According to r2SCAN meta-GGA, HfSi₄Zr₃ in Pm, no. 6 has a shear modulus of 100 GPa, a Young's modulus of 246 GPa, a Poisson ratio of 0.23, a density of 6.71 g/cm³, a hydrostatic bulk modulus of 151 GPa and a universal anisotropy index of 0.34.

According to r2SCAN meta-GGA, Sc2HfAg in P4/mmm has a shear modulus of 37.9 GPa, a Young's modulus of 98.1 GPa, a Poisson ratio of 0.30, a density of 7.26 g/cm³, a hydrostatic bulk modulus of 80.3 GPa and a universal anisotropy index of 0.79.

According to r2SCAN meta-GGA, Ba₂Ga₃Ni₄Sn in P4̄m2, no. 115 has a shear modulus of 19.9 GPa, a Young's modulus of 53.7 GPa, a Poisson ratio of 0.35, a density of 7.00 g/cm³, a hydrostatic bulk modulus of 55.9 GPa and a universal anisotropy index of 0.96.

At the r²SCAN+U level, Mg₁₄NiO₁₆V in P4/mmm, no. 123 shows a shear modulus of 132 GPa, a Young's modulus of 315 GPa, a Poisson ratio of 0.19, a density of 3.92 g/cm³, a hydrostatic bulk modulus of 171 GPa and a universal anisotropy index of 0.06.